Calculated properties

Formula & Space group & System & Theory & Remark & Surface formation energy [J/m^2] \\
\hline
lautite (CuAsS) & Pnma & (110) surface, 5.3 Å film & vdW-DF-cx & doubtful: it includes the strain energy of another functional's geometry & 0.66 \\
Nb$_{3}$W$_{3}$Mo$_{2}$ & Immm, orthorhombic & (100) face, film thickness 9.0 Å & r²SCAN & - & 2.93 \\
Mg$_{3}$MoN$_{3}$ & Cmcm, orthorhombic & (001) face, film thickness 6.7 Å & HSE06 & doubtful: it includes the strain energy of another functional's geometry & 0.94 \\
Al$_{2}$NP & Cm, monoclinic & (010) face, film thickness 5.2 Å & PBEsol & - & 1.21 \\
LaZn$_{2}$In & Pmma, orthorhombic & (001) face, film thickness 15.3 Å & GAM & doubtful: it includes the strain energy of another functional's geometry & 0.64 \\
Ag$_2$BeS$_4$Sn & I-42m, tetragonal & (100) surface plane, 5.2 Å film & HISS & doubtful: it includes the strain energy of another functional's geometry & 0.72 \\
BeGeN$_{2}$ & Pna2$_{1}$, orthorhombic & (100) face, film thickness 12.9 Å & MS-PBEl & doubtful: it includes the strain energy of another functional's geometry & 2.02 \\
Pt$_{2}$GeSn & Pmmn, orthorhombic & (100) face, film thickness 7.9 Å & PET-OMAD-S (machine-learned potential) & - & 1.11 \\
BaIrPdIn2 & P4/nmm & (100) surface, 9.3 Å film & HSEsol+SOC & doubtful: it includes the strain energy of another functional's geometry & 0.88 \\
Pt$_{4}$Ni$_{3}$Sn & I4/mmm, tetragonal & (100) face, film thickness 9.7 Å & HSE06 & doubtful: it includes the strain energy of another functional's geometry & 1.57 \\
scheelite-type ScVO$_{4}$ & - & (001) face, film thickness 5.3 Å & r²SCAN+D3(BJ) & - & 0.86 \\
MnIr2Ni6 & P-1 & (001) surface, 5.4 Å film & r²SCAN+rVV10 & not the ground state; doubtful: it includes the strain energy of another functional's geometry & 2.83 \\
CdZn$_{3}$Se$_{2}$Te$_{2}$ & P3m1, trigonal & (11$\bar{2}$0) face, film thickness 6.3 Å & r²SCAN & - & 0.24 \\
HfTa$_{2}$NbC$_{4}$ & R3m, rhombohedral & (11$\bar{2}$0) face, film thickness 6.3 Å & PBEsol & - & 3.65 \\
Pd$_{3}$Zn$_{2}$Al$_{2}$ & R$\bar{3}$m, rhombohedral & (10$\bar{1}$1) face, film thickness 10.8 Å & r²SCAN & - & 1.57 \\
MgLaNO & Pca2$_{1}$, orthorhombic & (100) face, film thickness 14.2 Å & vdW-DF3-opt1 & doubtful: it includes the strain energy of another functional's geometry & 0.96 \\